First-principles data

α-silicon nitride, C_{i} defect / HSE06 (remark: a lower state may be missing; a charge may not be stable; the host's gap may be too narrow; this method missed its lab check) / transition level ε(0/1-) measured from the VBM: 3.10 eV / transition level ε(0/1-) measured down from the CBM: 3.03 eV / transition level ε(1-/2-) measured from the VBM: 3.12 eV / transition level ε(1-/2-) measured down from the CBM: 3.01 eV
C-type yttrium oxide, Pd_{i} defect / HSE06 (remark: a lower state may be missing; less sure for a partly filled d or f shell; a charge may not be stable; the carriers may be the host's own; the host's gap may be too narrow; this method missed its lab check) / transition level ε(2-/3-) measured from the VBM: 5.61 eV / transition level ε(2-/3-) measured down from the CBM: 0.04 eV
t-hafnium oxide, Mg_{Hf} defect / r2SCAN with HSE06 band edges (remark: the host's gap may be too narrow; the carriers probably lie mostly on the host's atoms) / transition level ε(2+/0) measured from the VBM: 0.87 eV / transition level ε(2+/0) measured down from the CBM: 5.50 eV / transition level ε(0/2-) measured from the VBM: 1.45 eV / transition level ε(0/2-) measured down from the CBM: 4.92 eV
low quartz (silica), Ir_{i} defect, total spin moment of 0 μB in the -1 charge state and 1 μB in the -2 charge state, with a metastable structure in the -2 charge state / HSE06 / transition level ε(1-/2-) measured from the VBM: 7.79 eV / transition level ε(1-/2-) measured down from the CBM: 0.04 eV
wurtzite AlN (P63mc), O on N's site next to Si on Al's site, in its lowest form at each charge / HSE06 (remark: the pair may not be bound; its two charges lie on unlike sites or axes; not checked against measurements) / transition level ε(2+/0) measured from the VBM: 3.81 eV / ∂(ε(+2/0) − E_VBM)/∂P: 16 meV/GPa / d(E_C − E_T)/dp, +2/0 level: 28 meV/GPa
hafnium vacancy in free-standing single-layer 1T-HfS2 / dielectric-dependent range-separated hybrid r2SCAN (remark: one charge is never the lowest in HSE06 (negative U); such values missed their lab check) / transition level ε(1+/0) measured from the VBM: 0.45 eV / transition level ε(1+/0) measured down from the CBM: 2.61 eV / defect level ε(+1/0) with respect to the vacuum level: -7.05 eV / transition level ε(0/1-) measured from the VBM: 2.21 eV / transition level ε(0/1-) measured down from the CBM: 0.85 eV / defect level ε(0/-1) with respect to the vacuum level: -5.29 eV
an adatom of Ge on free-standing monolayer 2H-MoS2 / rev-vdW-DF2 (remark: such values missed their lab check) / transition level ε(0/1-) measured from the VBM: 2.08 eV / transition level ε(0/1-) measured down from the CBM: -0.36 eV / defect level ε(0/-1) with respect to the vacuum level: -4.08 eV
an adatom of Na on free-standing monolayer InSe / r2SCAN+rVV10 + SOC (remark: a shallow level, mostly set by the cell's size; depends on the cell's size; such values missed their lab check) / transition level ε(1+/0) measured from the VBM: 1.70 eV / transition level ε(1+/0) measured down from the CBM: 0.35 eV / defect level ε(+1/0) with respect to the vacuum level: -4.54 eV
monoclinic HZO (Pc, No. 7), Zn_{Hf} defect, ordered alloy, ground-state structure in each charge state / DD-r2SCAN (remark: a doubtful state; not checked against measurements) / transition level ε(0/2-) measured from the VBM: 1.67 eV / ∂(ε(0/-2) − E_VBM)/∂P: -3 meV/GPa / d(E_C − E_T)/dp, 0/-2 level: 17 meV/GPa
zinc blende boron nitride, Cu substitutional on B, ground-state configuration in each charge state / DD-r2SCAN (remark: not checked against measurements) / transition level ε(0/1-) measured from the VBM: 2.26 eV / ∂(ε(0/-1) − E_VBM)/∂P: 5 meV/GPa / d(E_C − E_T)/dp, 0/-1 level: -1 meV/GPa
Zr_W defect in a free-standing 2H-WS2 monolayer / HSE06 (remark: depends on the cell's size; such values missed their lab check) / transition level ε(1+/0) measured from the VBM: -0.10 eV / transition level ε(1+/0) measured down from the CBM: 2.47 eV / defect level ε(+1/0) with respect to the vacuum level: -6.22 eV
B-tantalum pentoxide, Cu_{i} defect / G0W0@r2SCAN + r2SCAN relaxation energies (remark: a lower state may be missing; less sure for a partly filled d or f shell; the host's gap is unsure; not converged with the cell's size; not checked against measurements) / transition level ε(2+/1+) measured from the VBM: 2.88 eV
zinc-blende cadmium sulfide (F-43m, No. 216), Mo_{i} defect / DD-RSH-CAM (remark: a lower state may be missing; less sure for a partly filled d or f shell; this method missed its lab check) / transition level ε(4+/3+) measured from the VBM: 0.38 eV / transition level ε(4+/3+) measured down from the CBM: 2.30 eV / transition level ε(3+/2+) measured from the VBM: 1.35 eV / transition level ε(3+/2+) measured down from the CBM: 1.33 eV / transition level ε(2+/1+) measured from the VBM: 1.77 eV / transition level ε(2+/1+) measured down from the CBM: 0.91 eV
rhombohedral BaTiO3 (R3m), C on Ba's site / HSE06 (remark: not converged with the cell's size; the host's gap is unsure) / transition level ε(2+/1+) measured from the VBM: 3.45 eV / transition level ε(2+/1+) measured down from the CBM: 0.84 eV / transition level ε(1+/0) measured from the VBM: 3.89 eV / transition level ε(1+/0) measured down from the CBM: 0.40 eV
silicon vacancy in free-standing single-layer MoSi2N4 / dielectric-dependent range-separated hybrid r2SCAN (remark: an unsure charge correction; such values missed their lab check) / transition level ε(1-/2-) measured from the VBM: 1.54 eV / transition level ε(1-/2-) measured down from the CBM: 1.31 eV / defect level ε(-1/-2) with respect to the vacuum level: -4.49 eV
an extra Mo atom in amorphous GeSe2, mean over cells' lowest sites / HSE06 on r2SCAN geometries (remark: not checked against measurements; a learned potential made the glass; the guest binds to a flaw of the glass in some cells) / transition level ε(2+/1+) measured from the VBM: 0.09 eV / transition level ε(1+/0) measured from the VBM: 0.67 eV